First-principles data

Within DFT-r2SCAN, brittle cleavage along a (100) sheet of P solutes occupying Mo lattice sites in Mo in Im-3m (2.52 P per nm² or 1 per 4 primitive cells of the plane, neutral cell, cut between atomic planes 1.58 Å apart) (remark: not checked against measurements; r2SCAN probably overstates the clean faces' magnetism) is found to have a change in rigid work of separation per P atom relative to the pure crystal of -2.32 eV, a theoretical cohesive strength for rigid-block separation of 39.0 GPa and a change in peak cohesive stress (σ_max − σ_max,pure)/σ_max,pure of -9.1 %.
Cleavage through a sheet of P on Ir sites in the (111) plane of Ir in Fm-3m (3.91 P per nm² or 1 per 4 primitive cells of the plane, neutral cell, cut between atomic planes 2.22 Å apart) was studied in r²SCAN+rVV10 on r²SCAN geometries (remark: not checked against measurements), where its change in rigid work of separation per P atom relative to the pure crystal equals -1.41 eV, its peak cohesive stress in unrelaxed cleavage, approximated by the stress at r2SCAN's peak-stress opening equals 37.1 GPa and its relative shift of the maximum traction from the pure-crystal value, estimated at the opening of maximum traction in r2SCAN equals -17.6 %.